First-principles data

crystal; space group; experiment; method; remark; result
UPt₆Sn; No. 123; -; DFT-r2SCAN; -; "maximum local magnetic moment 1.71 μB; magnetisation μ_0M 0.17 T; absolute value of the spin polarization at E_F 78 %; energy of the lowest non-ferromagnetic order relative to the ferromagnetic state 13 meV per magnetic atom"
LaNiNH₂; No. 123; -; DFT-r2SCAN; -; "maximum local magnetic moment 0.87 μB; magnetisation μ_0M 0.00 T; absolute value of the spin polarization at E_F 0.00 %; energy of the lowest non-ferromagnetic order relative to the ferromagnetic state -75 meV per magnetic atom"
CrCo₄GeB₂; No. 140; -; DFT-r2SCAN; -; "maximum local magnetic moment 2.03 μB; magnetisation μ_0M 0.00 T; absolute value of the spin polarization at E_F 0.00 %; energy of the lowest non-ferromagnetic order relative to the ferromagnetic state -4.2 meV per magnetic atom"
LiGdHg₁₀Se₄S₈; No. 7; -; r2SCAN+rVV10; the magnetic order is undecided; "maximum local magnetic moment 6.97 μB; magnetisation μ_0M 0.13 T; energy of the lowest non-ferromagnetic order relative to the ferromagnetic state 0.0 meV per magnetic atom"
Co18Au20Ge3; I4/mmm; -; DFT-r2SCAN; -; "maximum local magnetic moment 2.11 μB; absolute value of the spin polarization at E_F 45 %"
Ba₃CoO₅; No. 140; -; r2SCAN+U; -; "maximum local magnetic moment 2.95 μB; magnetisation μ_0M 0.00 T; energy of the lowest non-ferromagnetic order relative to the ferromagnetic state -1 meV per magnetic atom"
Ba4HgFe3(SO4)8; P-3; -; r2SCAN+U; the magnetic order is undecided; "maximum local magnetic moment 3.49 μB; magnetisation μ_0M 0.07 T; energy of the lowest non-ferromagnetic order relative to the ferromagnetic state 0.0 meV per magnetic atom"
ScCo7Ga16; I4/mmm; -; DFT-r2SCAN; -; "maximum local magnetic moment 1.21 μB; magnetisation μ_0M 0.09 T; absolute value of the spin polarization at E_F 11 %"
Tb6Zr6N11; R-3m; -; DFT-r2SCAN; "4f moments left out; the magnetic order is undecided"; "maximum local magnetic moment 0.07 μB; magnetisation μ_0M 0.02 T; absolute value of the spin polarization at E_F 8 %"
MnFeSi₂As₂; No. 12; -; DFT-r2SCAN; -; "maximum local magnetic moment 3.93 μB; magnetisation μ_0M 0.00 T; absolute value of the spin polarization at E_F 0.00 %; energy of the lowest non-ferromagnetic order relative to the ferromagnetic state -48 meV per magnetic atom"
TlCo₂PtO₆; No. 63; -; DFT-r2SCAN; the magnetic order is undecided; "maximum local magnetic moment 0.33 μB; magnetisation μ_0M 0.00 T; absolute value of the spin polarization at E_F 0.00 %; energy of the lowest non-ferromagnetic order relative to the ferromagnetic state -1 meV per magnetic atom"
Co₅ZnGa₄; No. 123; -; DFT-r2SCAN; -; "maximum local magnetic moment 1.02 μB; magnetisation μ_0M 0.00 T; absolute value of the spin polarization at E_F 0.00 %"
LaCeO2; P-4m2; -; DFT-r2SCAN; -; "maximum local magnetic moment 0.98 μB; magnetisation μ_0M 0.39 T; absolute value of the spin polarization at E_F 85 %; energy of the lowest non-ferromagnetic order relative to the ferromagnetic state 24.5 meV per magnetic atom"
Ni2Pt2H; R-3m; -; DFT-r2SCAN; -; "maximum local magnetic moment 0.72 μB; magnetisation μ_0M 0.00 T; absolute value of the spin polarization at E_F 0.00 %; energy of the lowest non-ferromagnetic order relative to the ferromagnetic state -14 meV per magnetic atom"
ScZrMnAl₃; No. 186; -; DFT-r2SCAN; -; "maximum local magnetic moment 3.43 μB; magnetisation μ_0M 0.00 T; absolute value of the spin polarization at E_F 0.00 %; energy of the lowest non-ferromagnetic order relative to the ferromagnetic state -38 meV per magnetic atom"
ordered CoSe₀.₅S₁.₅; No. 4; -; DFT-r2SCAN; -; "maximum local magnetic moment 1.16 μB; magnetisation μ_0M 0.26 T; absolute value of the spin polarization at E_F 100 %; energy of the lowest non-ferromagnetic order relative to the ferromagnetic state 71 meV per magnetic atom"
Zr₄MoC₂N₂; No. 139; -; DFT-r2SCAN; -; "maximum local magnetic moment 0.76 μB; magnetisation μ_0M 0.00 T; absolute value of the spin polarization at E_F 0.00 %; energy of the lowest non-ferromagnetic order relative to the ferromagnetic state -44.6 meV per magnetic atom"
TaS₂; No. 40; -; r2SCAN+rVV10; -; "maximum local magnetic moment 0.33 μB; magnetisation μ_0M 0.01 T; energy of the lowest non-ferromagnetic order relative to the ferromagnetic state -13 meV per magnetic atom"
FeAlCrO4; P4122; -; DFT-r2SCAN; -; "maximum local magnetic moment 3.26 μB; magnetisation μ_0M 0.17 T; energy of the lowest non-ferromagnetic order relative to the ferromagnetic state -46 meV per magnetic atom"
Ca₂CuMoO₆; No. 14; -; r2SCAN+U; -; "maximum local magnetic moment 0.67 μB; magnetisation μ_0M 0.00 T; energy of the lowest non-ferromagnetic order relative to the ferromagnetic state -8 meV per magnetic atom"
FeCo2Pd3; Cmmm; -; DFT-r2SCAN; -; "maximum local magnetic moment 3.36 μB; magnetisation μ_0M 1.20 T; absolute value of the spin polarization at E_F 58 %; energy of the lowest non-ferromagnetic order relative to the ferromagnetic state 74 meV per magnetic atom"
Fe₆O₇; No. 5; -; r2SCAN+U+rVV10; -; "maximum local magnetic moment 3.63 μB; magnetisation μ_0M 0.00 T; energy of the lowest non-ferromagnetic order relative to the ferromagnetic state -91.6 meV per magnetic atom"
Ba₄Ir₆O₁₉; No. 197; -; r2SCAN+rVV10; -; "maximum local magnetic moment 0.34 μB; magnetisation μ_0M 0.00 T; energy of the lowest non-ferromagnetic order relative to the ferromagnetic state -6 meV per magnetic atom"
Mn3In2Cl8; C2/m; -; r2SCAN+rVV10; -; "maximum local magnetic moment 4.43 μB; magnetisation μ_0M 0.00 T; energy of the lowest non-ferromagnetic order relative to the ferromagnetic state -3 meV per magnetic atom"
Fe₂PtAl₂; No. 139; -; DFT-r2SCAN; the magnetic order is undecided; "maximum local magnetic moment 2.52 μB; magnetisation μ_0M 0.83 T; absolute value of the spin polarization at E_F 38 %; energy of the lowest non-ferromagnetic order relative to the ferromagnetic state 1.6 meV per magnetic atom"
kagome FeSn; P6/mmm; ordered moment 1.5 μB (hexagonal, for Fe, neutron diffraction); DFT-r2SCAN; -; "maximum local magnetic moment 2.60 μB; magnetisation μ_0M 0.76 T; absolute value of the spin polarization at E_F 7 %; energy of the lowest non-ferromagnetic order relative to the ferromagnetic state 12.3 meV per magnetic atom"
KCr₁₅S₂₄; No. 3; -; DFT-r2SCAN; the magnetic order is undecided; "maximum local magnetic moment 2.78 μB; magnetisation μ_0M 0.52 T; absolute value of the spin polarization at E_F 100 %; energy of the lowest non-ferromagnetic order relative to the ferromagnetic state -1.7 meV per magnetic atom"
IrMo17S36; Cm; -; HSE06+D3; the magnetic order is undecided; "maximum local magnetic moment 0.20 μB; magnetisation μ_0M 0.01 T"
Zn₂V₃O₈; No. 212; -; r2SCAN+U+rVV10; -; "maximum local magnetic moment 0.82 μB; magnetisation μ_0M 0.25 T; energy of the lowest non-ferromagnetic order relative to the ferromagnetic state 3 meV per magnetic atom"
Ba₂La₈Al₂O₃Te₂; No. 139; -; r2SCAN+rVV10; the magnetic order is undecided; "maximum local magnetic moment 0.03 μB; magnetisation μ_0M 0.02 T; absolute value of the spin polarization at E_F 1 %"
Mo₂S₃; No. 11; -; DFT-r2SCAN; the magnetic order is undecided; "maximum local magnetic moment 0.10 μB; magnetisation μ_0M 0.02 T; absolute value of the spin polarization at E_F 33 %; energy of the lowest non-ferromagnetic order relative to the ferromagnetic state 4 meV per magnetic atom"
NiAs-type TiSb; P63/mmc; -; DFT-r2SCAN; the magnetic order is undecided; "maximum local magnetic moment 0.31 μB; magnetisation μ_0M 0.00 T; absolute value of the spin polarization at E_F 0.00 %; energy of the lowest non-ferromagnetic order relative to the ferromagnetic state -2 meV per magnetic atom"